Calculated properties

Compound  Symmetry  System  Functional  1D u_rms (In, 298 K, PBEsol) [angstrom]
InGe7  P-43m  element: In  PBEsol, harmonic  0.131